Simulation summary

Calculations on a free-standing (11-20) slab, 0.65 nm thick, of MoP (P-6m2, hexagonal) (4 atomic layers, with 5.6 F atoms/nm² adsorbed in an ordered layer on the top face) with RPBE on rescaled r2SCAN geometries (remark: not checked against measurements) yield a fluorine adsorption energy ΔE_ads per adatom (referenced to ½ F2, negative if favorable, without zero-point correction) of -3.80 eV.
Calculations on a free-standing (101) slab, 1.19 nm thick, of MoSi2 (I4/mmm, tetragonal) (12 atomic layers, both faces Si-terminated and cut 0.99 Å above the next Mo layer, with 7.4 F atoms/nm² adsorbed in an ordered layer on the top face) with r2SCAN meta-GGA (remark: not checked against measurements) yield a fluorine adsorption energy ΔE_ads per adatom (referenced to ½ F2, negative if favorable, without zero-point correction) of -4.23 eV.
With r2SCAN meta-GGA, we obtain for a free-standing 1.14 nm thick (110) film of Cu (Fm-3m) (9 atomic layers, with 5.5 F atoms/nm² adsorbed in an ordered layer on the top face) (remark: not checked against measurements) a fluorine adsorption energy ΔE_ads per adatom (referenced to ½ F2, negative if favorable, without zero-point correction) of -3.39 eV.
Calculations on a free-standing (101) slab, 0.75 nm thick, of Al2Cu (I4/mcm, tetragonal) (12 atomic layers, both faces Al-terminated and cut 0.34 Å above the next Cu layer, with 4.3 F atoms/nm² adsorbed in an ordered layer on the top face) with PBEsol on rescaled r2SCAN geometries (remark: not checked against measurements) yield a fluorine adsorption energy ΔE_ads per adatom (referenced to ½ F2, negative if favorable, without zero-point correction) of -4.16 eV.